Simulation summary

Calculations on cleavage through a sheet of Si on Rh sites in the (111) plane of Rh [Fm-3m] (4.0 Si per nm² or 1 per 4 primitive cells of the plane, neutral cell, cut between atomic planes 2.19 Å apart) with PBEsol on rescaled r2SCAN geometries (remark: the same calculation in r2SCAN missed its lab check) yield a relaxed ΔW<sub>sep</sub> per Si atom (bulk-to-surface E<sub>seg</sub>, negative if embrittling) of -0.47 eV and a change in relaxed work of separation ΔW<sub>sep</sub>/W<sub>sep</sub>,0 relative to the pure crystal of -6.2 %. Calculations on cleavage along a (0001) plane doped with Si at Co sites in Co [P6<sub>3</sub>/mmc] (Si coverage 4.78 atoms nm⁻² or 1 per 4 primitive 1×1 cells, no net cell charge, cleavage through a 1.98 Å interlayer gap) with DFT-PBEsol (remark: this method missed its lab check) yield a relaxed ΔW<sub>sep</sub> per Si atom (bulk-to-surface E<sub>seg</sub>, negative if embrittling) of -0.49 eV and a change in relaxed work of separation ΔW<sub>sep</sub>/W<sub>sep</sub>,0 relative to the pure crystal of -7.5 %. With r2SCAN+rVV10 on r2SCAN geometries, we obtain for cleavage along a (0001) plane doped with Si at Ru sites in Ru [P6<sub>3</sub>/mmc] (Si coverage 3.95 atoms nm⁻² or 1 per 4 primitive 1×1 cells, no net cell charge, cleavage through a 2.13 Å interlayer gap) (remark: the same calculation in r2SCAN missed its lab check) a relaxed ΔW<sub>sep</sub> per Si atom (bulk-to-surface E<sub>seg</sub>, negative if embrittling) of -1.04 eV and a change in relaxed work of separation ΔW<sub>sep</sub>/W<sub>sep</sub>,0 relative to the pure crystal of -10.1 %.